{"formula": "CoV7(100) slab", "sg": "No. 139", "case": "4.1 Å film", "xc": "HSE12s", "remark": "doubtful: it includes the strain energy of another functional's geometry", "surface energy [J/m²]": 2.91}